Calculated properties

When cubic SrTiO3 (Pm-3m) is calculated with DD-r²SCANH with spin-orbit coupling, the theoretical bandgap is 3.73 eV. When it is measured, the band gap is 3.25 eV (cubic perovskite).